Relaxed structures from a DFT study of Os on Ag's site at the 1/2⟨110⟩ edge dislocation in Ag (Fm-3m)

They can include metastable forms and reference structures, such as a clean host or a free molecule. Learned potentials proposed many of the starting structures, and made any amorphous part.

The defect in the dipole's cell (Ag743Os), relaxed in PBEsol with the first 502 atoms held:
744
Lattice="44.7243 0 0 0.0742 28.0606 2.4825 0 0 9.93" pbc="T T T"
Ag 17.828 1.309 0.727
Ag 14.84 1.382 0.706
Ag 21.371 8.113 0.733
Ag 26.768 0.944 0.816
Ag 29.738 0.881 0.825
Ag 32.713 0.858 0.827
Ag 35.686 0.871 0.828
Ag 38.652 0.923 0.821
Ag 41.619 1.02 0.801
Ag 23.794 1.052 0.793
Ag 20.813 1.187 0.76
Ag 2.205 8.219 0.763
Ag 18.615 8.267 0.823
Ag 4.942 8.344 0.886
Ag 15.89 8.344 0.969
Ag 7.666 8.354 1.034
Ag 10.408 8.318 1.119
Ag 13.159 8.323 1.093
Ag 7.291 3.689 1.427
Ag 10.323 3.689 1.405
Ag 13.361 3.683 1.412
Ag 16.388 3.652 1.448
Ag 22.384 3.413 1.539
Ag 1.283 3.509 1.516
Ag 19.396 3.549 1.497
Ag 4.277 3.631 1.471
Ag 28.517 10.221 1.529
Ag 31.339 10.193 1.513
Ag 34.165 10.188 1.512
Ag 36.99 10.206 1.524
Ag 39.812 10.262 1.542
Ag 28.304 3.215 1.581
Ag 31.247 3.175 1.585
Ag 34.188 3.17 1.587
Ag 37.128 3.201 1.586
Ag 25.353 3.294 1.567
Ag 40.073 3.27 1.574
Ag 43.03 3.377 1.551
Ag 25.702 10.288 1.553
Ag 22.903 10.407 1.585
Ag 42.62 10.367 1.566
Ag 20.121 10.562 1.635
Ag 39.712 17.345 1.584
Ag 25.831 17.373 1.585
Ag 17.342 10.686 1.708
Ag 23.053 17.515 1.652
Ag 20.268 17.665 1.696
Ag 17.464 17.769 1.726
Ag 14.562 10.723 1.789
Ag 8.808 5.973 2.09
Ag 11.844 5.965 2.076
Ag 14.892 5.957 2.115
Ag 32.773 19.72 2.148
Ag 17.975 5.896 2.209
Ag 5.738 5.956 2.161
Ag 30.025 19.703 2.204
Ag 35.52 19.691 2.205
Ag 41.464 5.625 2.344
Ag 23.972 5.651 2.331
Ag 44.409 5.737 2.311
Ag 21.005 5.773 2.288
Ag 2.676 5.865 2.253
Ag 32.761 12.556 2.338
Ag 27.299 19.698 2.344
Ag 38.246 19.675 2.345
Ag 29.819 5.511 2.363
Ag 32.726 5.492 2.366
Ag 35.631 5.503 2.367
Ag 38.542 5.545 2.361
Ag 26.904 5.562 2.354
Ag 27.154 12.611 2.386
Ag 29.958 12.569 2.353
Ag 35.565 12.558 2.35
Ag 38.371 12.588 2.378
Ag 24.356 12.707 2.422
Ag 41.173 12.672 2.41
Ag 21.567 12.853 2.458
Ag 18.78 12.996 2.5
Ag 24.57 19.807 2.48
Ag 40.269 26.726 2.541
Ag 25.29 26.754 2.535
Ag 22.306 26.885 2.501
Ag 19.326 27.015 2.471
Ag 16.354 27.112 2.452
Ag 15.985 13.076 2.55
Ag 21.801 19.961 2.551
Ag 18.983 20.08 2.573
Ag 31.277 26.631 2.572
Ag 34.289 26.625 2.573
Ag 37.287 26.649 2.564
Ag 28.276 26.666 2.561
Ag 19.32 1.252 3.226
Ag 13.339 1.399 3.183
Ag 16.335 1.353 3.197
Ag 31.307 7.837 3.17
Ag 34.17 7.833 3.171
Ag 25.595 7.933 3.179
Ag 28.447 7.867 3.174
Ag 37.033 7.854 3.174
Ag 39.893 7.911 3.177
Ag 22.768 8.042 3.195
Ag 42.737 8.008 3.181
Ag 0.821 8.142 3.21
Ag 28.582 14.949 3.192
Ag 31.373 14.935 3.154
Ag 34.161 14.929 3.153
Ag 36.953 14.933 3.188
Ag 25.787 15.014 3.243
Ag 39.749 14.986 3.238
Ag 28.253 0.907 3.305
Ag 31.225 0.865 3.309
Ag 34.2 0.86 3.31
Ag 37.169 0.891 3.308
Ag 25.282 0.993 3.289
Ag 40.134 0.966 3.295
Ag 22.304 1.118 3.26
Ag 43.105 1.082 3.269
Ag 19.987 8.192 3.252
Ag 3.578 8.291 3.299
Ag 22.998 15.146 3.287
Ag 20.211 15.298 3.324
Ag 17.251 8.322 3.375
Ag 6.304 8.363 3.445
Ag 17.415 15.407 3.36
Ag 20.63 22.358 3.43
Ag 17.692 22.455 3.404
Ag 14.527 8.338 3.522
Ag 23.609 22.231 3.481
Ag 9.034 8.334 3.572
Ag 11.785 8.315 3.603
Ag 26.657 22.117 3.568
Ag 38.895 22.092 3.571
Ag 29.737 22.073 3.653
Ag 32.779 22.068 3.678
Ag 35.819 22.06 3.653
Ag 5.781 3.67 3.93
Ag 8.806 3.692 3.894
Ag 11.843 3.686 3.887
Ag 14.876 3.675 3.91
Ag 32.771 17.316 3.92
Ag 35.542 17.3 3.949
Ag 23.871 3.349 4.037
Ag 41.549 3.32 4.047
Ag 44.516 3.442 4.017
Ag 20.892 3.481 4.002
Ag 2.778 3.575 3.977
Ag 17.894 3.609 3.955
Ag 27.108 10.249 4.022
Ag 29.928 10.204 4.002
Ag 32.752 10.188 3.993
Ag 35.578 10.193 3.999
Ag 38.402 10.228 4.015
Ag 24.3 10.341 4.05
Ag 41.218 10.309 4.035
Ag 27.222 17.332 4.026
Ag 30.001 17.311 3.951
Ag 38.321 17.31 4.025
Ag 26.83 3.249 4.058
Ag 29.776 3.19 4.066
Ag 32.718 3.168 4.068
Ag 35.658 3.181 4.069
Ag 38.599 3.23 4.064
Ag 44.016 10.436 4.065
Ag 21.511 10.482 4.09
Ag 24.442 17.438 4.104
Ag 18.733 10.634 4.151
Ag 15.952 10.715 4.233
Ag 21.663 17.594 4.159
Ag 18.868 17.723 4.195
Ag 22.225 24.591 4.223
Ag 19.252 24.716 4.192
Ag 13.175 10.72 4.3
Ag 31.262 24.349 4.346
Ag 34.299 24.343 4.347
Ag 28.23 24.369 4.316
Ag 37.328 24.352 4.319
Ag 25.218 24.456 4.268
Ag 16.433 5.937 4.64
Ag 7.278 5.972 4.6
Ag 10.327 5.968 4.559
Ag 13.363 5.963 4.571
Ag 31.397 19.716 4.645
Ag 34.149 19.71 4.645
Ag 19.499 5.839 4.736
Ag 4.199 5.92 4.693
Ag 28.363 5.532 4.842
Ag 31.273 5.498 4.847
Ag 34.178 5.494 4.849
Ag 37.086 5.52 4.848
Ag 25.441 5.602 4.827
Ag 40.001 5.581 4.837
Ag 22.495 5.708 4.795
Ag 42.932 5.678 4.812
Ag 1.173 5.801 4.769
Ag 31.359 12.56 4.825
Ag 34.163 12.555 4.823
Ag 36.968 12.568 4.845
Ag 28.661 19.69 4.751
Ag 36.885 19.673 4.752
Ag 28.556 12.584 4.85
Ag 39.773 12.623 4.877
Ag 25.754 12.651 4.886
Ag 22.96 12.776 4.922
Ag 25.937 19.738 4.901
Ag 17.839 27.069 4.942
Ag 20.174 12.93 4.96
Ag 17.383 13.045 5.007
Ag 23.192 19.886 5.006
Ag 20.397 20.026 5.048
Ag 26.782 26.703 5.033
Ag 38.779 26.68 5.037
Ag 23.798 26.817 5.001
Ag 20.815 26.952 4.968
Ag 29.774 26.643 5.051
Ag 32.783 26.625 5.056
Ag 35.791 26.632 5.053
Ag 32.767 14.932 5.63
Ag 35.556 14.927 5.65
Ag 20.813 1.187 5.725
Ag 17.828 1.309 5.692
Ag 14.84 1.382 5.671
Ag 29.877 7.848 5.654
Ag 32.739 7.832 5.652
Ag 35.602 7.84 5.655
Ag 27.019 7.895 5.659
Ag 38.464 7.878 5.658
Ag 24.177 7.982 5.667
Ag 41.318 7.954 5.66
Ag 21.371 8.113 5.698
Ag 44.147 8.07 5.673
Ag 2.206 8.219 5.728
Ag 29.979 14.938 5.652
Ag 38.352 14.95 5.695
Ag 27.184 14.973 5.7
Ag 24.391 15.073 5.749
Ag 26.768 0.944 5.781
Ag 29.738 0.881 5.79
Ag 32.713 0.858 5.792
Ag 35.686 0.87 5.793
Ag 38.651 0.923 5.786
Ag 41.619 1.02 5.766
Ag 23.794 1.052 5.758
Ag 18.615 8.267 5.788
Ag 21.605 15.224 5.789
Ag 18.814 15.36 5.824
Ag 4.942 8.344 5.851
Ag 15.89 8.344 5.934
Ag 22.113 22.297 5.934
Ag 19.157 22.411 5.897
Ag 7.666 8.354 5.999
Ag 25.123 22.168 6.002
Ag 10.408 8.318 6.084
Ag 13.159 8.323 6.058
Ag 28.201 22.086 6.099
Ag 37.353 22.067 6.1
Ag 31.261 22.07 6.155
Ag 34.295 22.064 6.155
Ag 4.277 3.631 6.436
Ag 7.291 3.689 6.392
Ag 10.324 3.689 6.37
Ag 13.361 3.683 6.378
Ag 16.388 3.652 6.413
Ag 31.386 17.315 6.411
Ag 34.156 17.31 6.41
Ag 28.304 3.215 6.546
Ag 25.353 3.294 6.532
Ag 40.073 3.27 6.54
Ag 22.384 3.413 6.504
Ag 43.03 3.377 6.516
Ag 1.283 3.509 6.481
Ag 19.396 3.549 6.462
Ag 28.517 10.221 6.494
Ag 31.34 10.193 6.478
Ag 34.165 10.188 6.477
Ag 36.99 10.206 6.489
Ag 25.702 10.289 6.518
Ag 39.812 10.262 6.507
Ag 42.62 10.367 6.531
Ag 28.612 17.314 6.467
Ag 36.931 17.296 6.466
Ag 39.712 17.345 6.549
Ag 25.831 17.373 6.55
Ag 31.247 3.175 6.55
Ag 34.188 3.17 6.552
Ag 37.128 3.201 6.55
Ag 22.903 10.407 6.55
Ag 20.121 10.562 6.6
Ag 23.053 17.515 6.617
Ag 17.343 10.687 6.673
Ag 20.268 17.665 6.661
Ag 17.464 17.769 6.691
Ag 23.719 24.522 6.727
Ag 20.736 24.657 6.689
Ag 17.773 24.765 6.664
Ag 14.563 10.723 6.754
Ag 32.781 24.347 6.833
Ag 35.816 24.342 6.819
Ag 26.722 24.403 6.775
Ag 29.744 24.354 6.817
Ag 38.835 24.379 6.779
Ag 11.843 5.965 7.041
Ag 5.738 5.956 7.126
Ag 8.807 5.973 7.055
Ag 14.893 5.957 7.08
Ag 32.773 19.72 7.113
Ag 2.676 5.865 7.218
Ag 17.974 5.896 7.174
Ag 30.026 19.703 7.169
Ag 35.52 19.691 7.17
Ag 29.819 5.511 7.328
Ag 32.726 5.492 7.331
Ag 35.631 5.503 7.332
Ag 38.542 5.546 7.326
Ag 26.904 5.562 7.319
Ag 41.464 5.625 7.309
Ag 23.972 5.651 7.296
Ag 44.409 5.737 7.276
Ag 21.005 5.773 7.252
Ag 29.958 12.569 7.318
Ag 32.761 12.556 7.303
Ag 35.565 12.558 7.314
Ag 38.371 12.589 7.343
Ag 27.299 19.698 7.309
Ag 38.246 19.675 7.31
Ag 27.154 12.611 7.351
Ag 24.356 12.707 7.386
Ag 41.173 12.673 7.375
Ag 21.567 12.853 7.423
Ag 24.57 19.807 7.445
Ag 19.326 27.015 7.436
Ag 16.354 27.112 7.416
Ag 18.78 12.996 7.465
Ag 15.985 13.076 7.515
Ag 21.801 19.961 7.516
Ag 18.983 20.08 7.538
Ag 31.277 26.631 7.537
Ag 34.289 26.625 7.538
Ag 37.287 26.649 7.529
Ag 28.276 26.666 7.526
Ag 40.269 26.726 7.506
Ag 25.29 26.754 7.5
Ag 22.306 26.885 7.466
Ag 13.339 1.398 8.148
Ag 31.307 7.837 8.135
Ag 34.17 7.833 8.136
Ag 25.595 7.933 8.144
Ag 28.447 7.867 8.139
Ag 37.033 7.854 8.139
Ag 39.893 7.911 8.141
Ag 42.737 8.008 8.146
Ag 31.374 14.934 8.119
Ag 34.161 14.929 8.118
Ag 22.304 1.118 8.225
Ag 43.105 1.082 8.234
Ag 19.32 1.252 8.191
Ag 16.335 1.353 8.162
Ag 22.768 8.043 8.16
Ag 0.821 8.142 8.175
Ag 19.987 8.192 8.217
Ag 28.582 14.949 8.157
Ag 36.954 14.932 8.153
Ag 25.787 15.014 8.208
Ag 39.749 14.986 8.203
Ag 28.253 0.907 8.27
Ag 31.225 0.865 8.274
Ag 34.2 0.86 8.275
Ag 37.169 0.891 8.273
Ag 25.282 0.993 8.254
Ag 40.134 0.966 8.26
Ag 3.578 8.291 8.264
Ag 17.251 8.322 8.34
Ag 22.998 15.146 8.252
Ag 20.211 15.298 8.289
Ag 17.414 15.407 8.325
Ag 6.304 8.363 8.41
Ag 23.609 22.231 8.445
Ag 20.63 22.358 8.395
Ag 17.692 22.455 8.369
Ag 9.034 8.333 8.537
Ag 14.527 8.338 8.487
Ag 26.657 22.117 8.533
Ag 38.895 22.092 8.536
Ag 11.785 8.315 8.568
Ag 29.736 22.073 8.618
Ag 32.778 22.068 8.644
Ag 35.819 22.06 8.618
Ag 2.778 3.575 8.942
Ag 17.894 3.609 8.92
Ag 5.782 3.67 8.895
Ag 8.805 3.692 8.86
Ag 11.843 3.686 8.852
Ag 14.877 3.675 8.874
Ag 30 17.311 8.915
Ag 32.771 17.316 8.884
Ag 35.542 17.3 8.913
Ag 26.83 3.249 9.023
Ag 29.776 3.19 9.031
Ag 32.718 3.168 9.033
Ag 35.658 3.181 9.034
Ag 38.599 3.23 9.029
Ag 23.871 3.349 9.002
Ag 41.55 3.319 9.012
Ag 44.516 3.442 8.982
Ag 20.893 3.481 8.967
Ag 27.108 10.249 8.987
Ag 29.928 10.204 8.967
Ag 32.752 10.188 8.958
Ag 35.578 10.193 8.964
Ag 38.402 10.228 8.98
Ag 24.3 10.341 9.015
Ag 41.218 10.309 9
Ag 44.016 10.436 9.03
Ag 27.222 17.332 8.99
Ag 38.321 17.309 8.989
Ag 21.51 10.483 9.055
Ag 18.732 10.634 9.116
Ag 24.442 17.438 9.068
Ag 21.663 17.594 9.123
Ag 15.952 10.715 9.198
Ag 18.868 17.723 9.159
Ag 25.218 24.456 9.233
Ag 22.225 24.591 9.188
Ag 19.252 24.716 9.157
Ag 13.175 10.721 9.265
Ag 31.262 24.349 9.311
Ag 34.3 24.343 9.312
Ag 28.231 24.369 9.281
Ag 37.328 24.352 9.284
Ag 10.328 5.968 9.524
Ag 13.363 5.963 9.535
Ag 16.434 5.937 9.606
Ag 7.278 5.973 9.566
Ag 31.397 19.716 9.609
Ag 34.149 19.71 9.609
Ag 1.173 5.801 9.734
Ag 19.5 5.839 9.701
Ag 4.199 5.92 9.658
Ag 28.661 19.69 9.715
Ag 36.885 19.673 9.716
Ag 28.363 5.532 9.807
Ag 31.273 5.498 9.812
Ag 34.178 5.494 9.814
Ag 37.086 5.52 9.813
Ag 25.441 5.602 9.792
Ag 40.001 5.581 9.802
Ag 22.495 5.708 9.76
Ag 42.932 5.678 9.777
Ag 28.556 12.584 9.816
Ag 31.36 12.56 9.79
Ag 34.163 12.555 9.788
Ag 36.968 12.568 9.81
Ag 39.773 12.623 9.842
Ag 25.754 12.651 9.851
Ag 22.961 12.776 9.887
Ag 20.174 12.93 9.925
Ag 25.937 19.739 9.865
Ag 20.815 26.952 9.932
Ag 17.839 27.069 9.906
Ag 17.383 13.045 9.972
Ag 23.192 19.886 9.97
Ag 20.397 20.026 10.012
Ag 29.774 26.643 10.015
Ag 32.783 26.625 10.02
Ag 35.791 26.632 10.017
Ag 26.782 26.703 9.997
Ag 38.779 26.68 10.001
Ag 23.798 26.817 9.965
Ag 29.877 7.848 10.619
Ag 32.739 7.832 10.617
Ag 35.602 7.84 10.62
Ag 27.019 7.895 10.624
Ag 38.464 7.878 10.623
Ag 24.177 7.982 10.632
Ag 41.318 7.954 10.625
Ag 44.147 8.07 10.638
Ag 29.979 14.938 10.616
Ag 32.767 14.932 10.595
Ag 35.557 14.928 10.613
Ag 38.352 14.95 10.66
Ag 27.184 14.973 10.664
Ag 24.391 15.073 10.713
Ag 21.605 15.224 10.753
Ag 18.814 15.36 10.788
Ag 22.113 22.297 10.898
Ag 19.158 22.411 10.861
Ag 25.123 22.168 10.966
Ag 28.2 22.085 11.064
Ag 31.261 22.07 11.119
Ag 34.295 22.064 11.119
Ag 37.354 22.067 11.065
Ag 28.612 17.314 11.432
Ag 31.387 17.315 11.375
Ag 34.156 17.31 11.374
Ag 36.93 17.296 11.43
Ag 17.773 24.765 11.628
Ag 26.722 24.403 11.739
Ag 38.835 24.379 11.743
Ag 23.719 24.522 11.691
Ag 20.736 24.657 11.653
Ag 32.781 24.346 11.797
Ag 35.816 24.342 11.783
Ag 29.744 24.354 11.781
Ag 2.852 1.275 0.741
Ag 5.831 1.368 0.714
Ag 8.822 1.403 0.701
Ag 11.833 1.406 0.699
Ag 44.595 1.148 0.772
Ag 0.684 10.512 1.604
Ag 3.463 10.662 1.665
Ag 6.243 10.737 1.746
Ag 42.492 17.479 1.653
Ag 0.55 17.631 1.696
Ag 3.346 17.742 1.726
Ag 6.169 17.849 1.718
Ag 14.644 17.824 1.748
Ag 9.019 10.732 1.814
Ag 11.79 10.717 1.832
Ag 9.002 17.838 1.76
Ag 11.821 17.846 1.759
Ag 43.965 12.809 2.443
Ag 7.436 27.147 2.447
Ag 10.405 27.172 2.443
Ag 13.382 27.161 2.445
Ag 2.026 12.959 2.479
Ag 4.819 13.072 2.523
Ag 40.98 19.774 2.481
Ag 4.706 20.141 2.547
Ag 7.53 20.189 2.549
Ag 43.251 26.847 2.509
Ag 1.507 26.977 2.478
Ag 4.475 27.083 2.458
Ag 7.613 13.11 2.573
Ag 10.405 13.103 2.602
Ag 13.192 13.099 2.594
Ag 43.752 19.925 2.554
Ag 1.85 20.049 2.572
Ag 10.401 20.201 2.581
Ag 13.269 20.192 2.583
Ag 16.132 20.155 2.579
Ag 1.361 1.216 3.239
Ag 4.341 1.33 3.21
Ag 7.324 1.394 3.189
Ag 10.328 1.41 3.181
Ag 42.54 15.107 3.282
Ag 0.602 15.26 3.318
Ag 3.395 15.386 3.348
Ag 6.198 15.471 3.37
Ag 9.004 15.479 3.405
Ag 11.807 15.478 3.414
Ag 14.612 15.46 3.394
Ag 0.202 22.322 3.433
Ag 3.143 22.426 3.405
Ag 6.051 22.506 3.408
Ag 8.951 22.531 3.387
Ag 11.86 22.538 3.387
Ag 14.772 22.514 3.39
Ag 41.943 22.197 3.484
Ag 2.074 10.591 4.115
Ag 41.102 17.404 4.103
Ag 4.852 10.709 4.187
Ag 43.882 17.557 4.161
Ag 1.951 17.695 4.195
Ag 4.761 17.795 4.203
Ag 7.582 17.841 4.221
Ag 10.406 17.848 4.244
Ag 13.233 17.837 4.239
Ag 16.055 17.801 4.22
Ag 43.331 24.554 4.229
Ag 1.579 24.681 4.195
Ag 4.53 24.781 4.184
Ag 7.472 24.842 4.175
Ag 16.297 24.804 4.173
Ag 10.409 24.863 4.165
Ag 13.351 24.851 4.168
Ag 7.633 10.739 4.268
Ag 10.405 10.722 4.314
Ag 40.339 24.426 4.272
Ag 42.571 12.735 4.909
Ag 0.634 12.887 4.943
Ag 39.611 19.711 4.901
Ag 5.954 27.125 4.936
Ag 14.868 27.142 4.929
Ag 8.921 27.168 4.929
Ag 11.894 27.171 4.927
Ag 3.422 13.025 4.983
Ag 6.216 13.098 5.03
Ag 42.359 19.85 5.009
Ag 41.76 26.783 5.007
Ag 44.742 26.914 4.975
Ag 2.989 27.038 4.951
Ag 9.009 13.11 5.075
Ag 11.797 13.103 5.086
Ag 14.588 13.092 5.057
Ag 0.432 19.992 5.05
Ag 3.275 20.101 5.057
Ag 17.559 20.123 5.059
Ag 6.117 20.168 5.06
Ag 8.966 20.198 5.064
Ag 11.836 20.2 5.066
Ag 14.702 20.178 5.063
Ag 44.594 1.149 5.737
Ag 2.852 1.275 5.707
Ag 5.831 1.367 5.68
Ag 8.822 1.404 5.667
Ag 11.835 1.408 5.664
Ag 41.147 15.039 5.744
Ag 43.934 15.184 5.783
Ag 1.998 15.329 5.818
Ag 4.796 15.433 5.842
Ag 16.013 15.439 5.861
Ag 7.601 15.476 5.873
Ag 10.405 15.481 5.898
Ag 13.208 15.472 5.889
Ag 43.44 22.261 5.937
Ag 1.672 22.379 5.898
Ag 4.595 22.465 5.891
Ag 7.506 22.518 5.883
Ag 10.41 22.54 5.868
Ag 13.317 22.53 5.87
Ag 16.23 22.489 5.879
Ag 40.429 22.137 6.006
Ag 0.685 10.514 6.569
Ag 3.463 10.662 6.63
Ag 42.492 17.479 6.618
Ag 6.243 10.736 6.712
Ag 0.554 17.632 6.663
Ag 3.359 17.753 6.686
Ag 6.171 17.813 6.691
Ag 8.989 17.849 6.72
Ag 11.817 17.846 6.725
Ag 14.644 17.824 6.714
Ag 41.836 24.488 6.732
Ag 0.094 24.621 6.695
Ag 3.054 24.738 6.671
Ag 6.002 24.806 6.665
Ag 14.824 24.833 6.652
Ag 8.943 24.859 6.652
Ag 11.881 24.862 6.65
Ag 9.019 10.733 6.779
Ag 11.79 10.719 6.796
Ag 43.965 12.809 7.408
Ag 2.027 12.961 7.447
Ag 40.979 19.774 7.446
Ag 1.502 26.981 7.446
Ag 4.474 27.084 7.423
Ag 7.436 27.149 7.412
Ag 10.409 27.176 7.411
Ag 13.382 27.162 7.41
Ag 4.819 13.073 7.489
Ag 7.613 13.112 7.538
Ag 43.752 19.925 7.519
Ag 1.849 20.052 7.541
Ag 13.269 20.193 7.548
Ag 16.132 20.155 7.544
Ag 43.25 26.848 7.473
Ag 10.403 13.107 7.569
Ag 13.192 13.1 7.559
Ag 4.704 20.138 7.57
Ag 7.531 20.186 7.573
Ag 10.402 20.204 7.55
Ag 10.326 1.408 8.145
Ag 1.362 1.214 8.203
Ag 4.342 1.328 8.174
Ag 7.324 1.392 8.154
Ag 42.542 15.108 8.247
Ag 0.604 15.26 8.283
Ag 3.402 15.399 8.316
Ag 6.198 15.469 8.344
Ag 8.969 22.542 8.349
Ag 8.998 15.493 8.374
Ag 11.806 15.479 8.379
Ag 14.61 15.461 8.36
Ag 41.947 22.196 8.449
Ag 0.198 22.323 8.401
Ag 3.124 22.435 8.368
Ag 6.054 22.469 8.38
Ag 11.864 22.539 8.354
Ag 14.771 22.514 8.357
Ag 2.074 10.59 9.08
Ag 41.104 17.405 9.069
Ag 43.885 17.558 9.125
Ag 4.533 24.772 9.143
Ag 7.47 24.832 9.135
Ag 16.298 24.804 9.139
Ag 10.413 24.866 9.136
Ag 13.354 24.853 9.133
Ag 4.853 10.711 9.152
Ag 7.632 10.74 9.233
Ag 1.958 17.699 9.16
Ag 4.775 17.819 9.185
Ag 13.228 17.839 9.203
Ag 16.054 17.802 9.186
Ag 7.567 17.867 9.202
Ag 10.4 17.851 9.209
Ag 40.338 24.426 9.238
Ag 43.328 24.555 9.194
Ag 1.576 24.684 9.166
Ag 10.405 10.722 9.279
Ag 42.57 12.735 9.873
Ag 0.634 12.886 9.908
Ag 3.422 13.027 9.947
Ag 39.61 19.71 9.866
Ag 44.74 26.916 9.942
Ag 2.993 27.034 9.915
Ag 5.955 27.121 9.899
Ag 14.87 27.142 9.894
Ag 8.919 27.163 9.893
Ag 11.896 27.173 9.893
Ag 6.216 13.101 9.996
Ag 9.008 13.113 10.039
Ag 14.588 13.092 10.022
Ag 42.359 19.85 9.974
Ag 0.439 19.993 10.015
Ag 3.294 20.1 10.023
Ag 17.56 20.122 10.024
Os 6.115 20.164 10.023
Ag 8.944 20.198 10.029
Ag 11.828 20.2 10.031
Ag 14.7 20.178 10.029
Ag 41.759 26.783 9.972
Ag 11.797 13.102 10.051
Ag 41.146 15.038 10.708
Ag 43.932 15.183 10.749
Ag 1.997 15.328 10.779
Ag 4.797 15.439 10.809
Ag 16.014 15.439 10.824
Ag 7.6 15.484 10.84
Ag 4.618 22.439 10.835
Ag 7.486 22.491 10.829
Ag 10.404 22.537 10.834
Ag 13.314 22.529 10.837
Ag 16.23 22.488 10.842
Ag 10.406 15.479 10.859
Ag 13.21 15.47 10.855
Ag 43.442 22.261 10.904
Ag 1.678 22.377 10.864
Ag 40.428 22.137 10.969
Ag 3.067 24.724 11.63
Ag 6.002 24.807 11.621
Ag 8.931 24.845 11.613
Ag 14.823 24.832 11.617
Ag 11.879 24.861 11.615
Ag 41.837 24.487 11.697
Ag 0.095 24.62 11.66
